a 6-atom Ir cluster on bare WC(0001), ending in W, unreacted with the surface by r²SCAN+rVV10 (remark: this method missed its lab check; a larger cell may hold a lower, longer shape) => energy of the heaped or upright form less the flat-lying form 2.80 eV
perovskite SrTiO3 with 3 Ba for Sr in 4 formula units, lowest arrangement found, (001) film at -1% biaxial strain, space group Pm by PBEsol (remark: not checked against measurements; functionals give different space groups; for one orientation of the dopants) => lowest optical phonon frequency ω(Γ) for the 20-atom cell with no LO-TO correction 68 cm⁻¹, highest optical phonon frequency at q = 0 (20-atom cell, no non-analytical correction) 787 cm⁻¹
methyl-terminated amorphous SiO2 with residual OH (2.8 Si-CH3 and 1.4 OH per nm²), a model of SiOCH, reaction O-H* + Ru(tmm)(CO)3 → O-Ru(CO)3(tmm·H)* (Ru(tmm)(CO)3 = tricarbonyl(trimethylenemethane)ruthenium) at a full inhibitor layer of butyltrihydroxysilane (bound by Si(nBu)(OH)3 → SiC4H11O3* + H*; 2.8 per nm²), in-plane cell area 1.45 nm², pressure of the gas 10 Pa by transition-state theory on ωB97M-V//r²SCAN+rVV10 (remark: not checked against measurements; from a constrained structure, not a true saddle; one patch of a glass that a learned potential made; the product can fall back, so it assumes a further step that takes 1 s; the slab may have a lower form; the true top may be higher; with estimated vibrations) => base-10 logarithm of the per-site net rate in s⁻¹ at 150 °C, assuming no competing reactions -20.5, base-10 logarithm of the per-site net rate in s⁻¹ at 250 °C, assuming no competing reactions -19.2, base-10 logarithm of the per-site net rate in s⁻¹ at 350 °C, assuming no competing reactions -18.3
gaseous SiMe(OH), name: hydroxo(methyl)silicon by ωB97M-V//ωB97X-D3(BJ) (remark: not checked against measurements; more diffuse functions might bind the anion more; the ion is at best metastable) => EA_ad -0.07 eV, vertical detachment energy (VDE) of the anion 0.02 eV
tetragonal Pd5CdAs [P4/mmm], r²SCAN geometry by PBEsol => ρ₀λ product along a (constant mean free path approximation) 16.5 ×10⁻¹⁶ Ω m², resistivity–mean free path product for transport along c, constant-λ approximation 12.2 ×10⁻¹⁶ Ω m², resistivity times electron mean free path (same λ for all states, from the directional mean of the conductivity) 14.8 ×10⁻¹⁶ Ω m²
a-HfO2 (6.7 OH/nm²), reaction Hf(NO3)4 → Hf(NO3)3* + NO3*, 1.19 nm² surface unit cell by rev-vdW-DF2//r²SCAN+rVV10 (remark: not checked against measurements; one patch of a glass that a learned potential made) => final-state energy with products adsorbed, relative to reactants at infinite separation -2.27 eV
gas-phase reaction Ti(SiH3)Cl3 → Ti(SiH3)Cl2 + Cl by ωB97M(2)//PBE0-D3(BJ) => BDE at 298 K 425.8 kJ/mol
orthorhombic V3CP [Cmcm], cell edges ordered a < c < b by r2SCAN => lattice parameter a 3.109 Å, b 9.623 Å, cell parameter along the c axis 7.478 Å
NH2 adsorbed on Mo(110) by r²SCAN+rVV10//rev-vdW-DF2 (remark: the same calculation in rev-vdW-DF2 missed its lab check) => E_form using NH3 gas and H2 gas as references -1.30 eV
aqueous oxidation of the Si-H bond of Si(OSiH3)2(SiH3)-H (a cluster model of silicon's native oxide) by H2O2, explicit solvation by 3 extra waters, 1 molar etchant, oxidation in more than one elementary step by PBE0-D3(BJ)/SMD//B3LYP-D4 (remark: this method missed its lab check; in ωB97M-V/SMD it lies below a neighboring minimum, so is no barrier from that side) => relative Gibbs energy of TS1 (Si-O bond forming and H transfer, 25 °C, separated reactants taken as zero) 60.8 kJ/mol
gas-phase reaction As(NHMe)3 → As(NHMe)2 + NHMe by a collision-limit estimate on CCSD(T)//PBE0-D3(BJ) (remark: not checked against measurements) => log10 k∞ (s⁻¹), upper bound, 200 °C -10.5, log10 k∞ (s⁻¹), upper bound, 300 °C -5.2, log10 k∞ (s⁻¹), upper bound, 400 °C -1.6
diamond-cubic Ge [Fd-3m], W interstitial (W_{i}) by r2SCAN (remark: the spin is unsure; a lower state may be missing) => number of unpaired electrons in the +1 charge state 1, number of unpaired electrons in the 0 charge state 0.0, W site-projected magnetic moment inside the PAW augmentation sphere, defect charge +1 0.50 μ_B
substitutional Cu at a top-layer Si site of the Si-terminated NiSi2(111) surface by rev-vdW-DF2 (remark: this method missed its lab check on pure metals) => E_sub (Cu replacing Si, solid Cu and Si as references) 0.51 eV, E_seg (vs. equivalent site 4.6 Å deep, negative when this site is preferred) 0.75 eV
chain-C6 adsorbed on Al/Ir-terminated IrAl(110), chain-C6: a chain of bare carbon atoms by rev-vdW-DF2 (remark: this method missed its lab check) => E_form using CH4 gas and H2 gas as references 11.46 eV
cleavage of the Si–C bond in Si(OH)3-CH2SiH3 (model cluster for SiC or SiCO) by aqueous OH⁻, microsolvated by 2 extra waters, 1 mol/L etchant, associative route by DLPNO-CCSD(T)/CBS//B3LYP-D4 plus ωB97M-V/SMD solvation (remark: this method missed its lab check) => Gibbs free energy of association of the separated reactants into the reactant complex at 25 °C -18.2 kJ/mol, activation free energy from the separated reactants to the first transition state (Si–O bond formation) at 25 °C 42.4 kJ/mol, Gibbs energy of the addition intermediate at 25 °C measured from the isolated reactants 17.9 kJ/mol, ΔG‡(TS2) with respect to the separated reactants for Si–C scission with H transfer at 25 °C 79.1 kJ/mol, free energy of the product complex with respect to the isolated reactants at 25 °C -92.7 kJ/mol
Fe(allyl)(g) + e⁻ → Fe(g) + allyl⁻(g) by r²SCAN-D4//ωB97X-D3(BJ) (remark: not checked against measurements; a ground state's spin is unsure) => thermochemical threshold at 0 K 1.36 eV
H2O adsorbed on fluorinated hexagonal La2O3(0001), with 15.0 F per nm², 0.83 intact molecules per nm² by r²SCAN+rVV10 (remark: one of several forms of this termination; the surface is metastable, as it has a lower form; a bond of the surface opens) => shortest bond from adsorbate O to surface La 2.60 Å, shortest H···F hydrogen-bond distance (adsorbate O-H donor) 1.78 Å, maximum change in O–H bond length upon adsorption 0.012 Å
h-BN [P63/mmc], interstitial K by HSE06 => shortest K–N separation, defect charge +1 2.58 Å, shortest K–B separation, defect charge 0 2.40 Å
AlH2Cl adsorbed on Al-terminated θ-CuAl2(001) by rev-vdW-DF2 (remark: this method missed its lab check) => energy of adsorption (negative = exothermic) -1.77 eV, ΔEf (vs. Al(s), HCl(g), H2(g)) -1.95 eV
SiCl3CH3(a) → SiCl2CH3(a) + Cl(a) on the Si-terminated (112) face of the tetragonal polymorph of WSi2 by RPBE//rev-vdW-DF2 (remark: not checked against measurements) => ΔE_rxn (species adsorbed separately) -1.25 eV
InGaZnO4 [P2/m], P on O's site, Ga and Zn ordered in rows, charge +2, spin 1/2, on the O site with 2 Ga and 2 Zn at a mean 2.03 Å, about C1 symmetry, nucleus: O with 2 Ga at 1.94 to 1.96 Å and 2 Zn at 1.99 to 2.07 Å, 3.26 Å from the atom with the most spin by HSE06 (remark: this charge is never the stable one) => l = 1 component of the spin population in the atom's PAW sphere 0.039 electrons
gas-phase electron-impact dissociative ionization AsH2Br + e⁻ → H⁺ + AsHBr + 2e⁻ by ωB97M-V//ωB97X-D3(BJ) (remark: not checked against measurements) => thermochemical threshold at 0 K 16.36 eV
monoclinic (P21/c) HfO2 with Sc on 3.12% of the cation sites and F on 1.56% of the anion sites, stress-free, one quasi-random Hf31ScO63F cell by HSE06 on r²SCAN+rVV10 geometries (remark: not checked against measurements) => energy referenced to the polar Pca21 structure -68.6 meV per formula unit
Ga in place of one Ru atom 4.6 Å below the Ru(10-10) surface by RPBE on rescaled rev-vdW-DF2 geometries (remark: the same calculation in rev-vdW-DF2 missed its lab check on pure metals) => substitution energy of Ga for Ru (Ga referenced to gas-phase GaH3 minus 3/2 H2, Ru to solid Ru) -1.17 eV